DFT results

According to DFT-PBEsol, SnSi6CGe6 in #8 has a mean atomic volume of 20 Å^3/atom.